Calculated properties

SiC [Pmma] was studied in r2SCAN meta-GGA, where its first-shell C bond distance (max.) equals 1.569 Å.

Si$_5$C$_7$ [Amm2] (at 1.5 GPa) was studied in r²SCAN+rVV10, where its first-shell C bond distance (max.) equals 1.733 Å and its ΔV/V$_0$ equals -4.795 %.

ThCN [C2/m] (-2% biaxial strain in the (100) plane) was studied in r2SCAN meta-GGA, where its first-shell C bond distance (max.) equals 1.251 Å and its out-of-plane strain ε$_⊥$ for the (100) orientation equals 1.572 %.

Within GGA-PBEsol, Ge7C [C2/m] (+2.25% biaxial strain in the (001) plane) is found to have a first-shell C bond distance (max.) of 2.123 Å and an out-of-plane strain ε$_⊥$ for the (001) orientation of -1.375 %.